monoclinic BaMnAs2O8 [C2/m], (1 0 0) face, 12.1 Å film
functional: PBEsol
remark: not the ground state
γ_surf: 1.05 J/m²

tetragonal Fe2Pd3Au [P4/mmm], (1 1 0) face, 7.7 Å film
functional: LDA
remark: doubtful: it includes the strain energy of another functional's geometry
γ_surf: 2.25 J/m²

tetragonal ZrTaSi [P4/nmm], (1 0 0) face, 7.6 Å film
functional: r2SCAN
γ_surf: 2.57 J/m²

AuCu3-type UIr3, (1 1 1) face, 11.6 Å film
functional: PBEsol
γ_surf: 2.40 J/m²

orthorhombic SrIn2Bi [Pmmn], (0 0 1) face, 15.2 Å film
functional: r2SCAN
γ_surf: 0.49 J/m²

tetragonal RbMoPO5Cl [P4/nmm], (1 0 0) face, 6.5 Å film
functional: r2SCAN
γ_surf: 0.21 J/m²

trigonal Al4N2PAs [P3m1], (11-20) face, 8.8 Å film
functional: HSE06
remark: doubtful: it includes the strain energy of another functional's geometry
γ_surf: 0.17 J/m²

hexagonal TaNb3C2N2 [P-6m2], (11-20) face, 7.5 Å film
functional: mBEEF
remark: doubtful: it includes the strain energy of another functional's geometry
γ_surf: 2.86 J/m²